r²SCAN predicts that ErAgSi (P-62m, No. 189) has a lightness (L*) of 74, an a* of 0.00, a colour coordinate b* of -1 and a colour coordinate C* (CIELAB) of 1.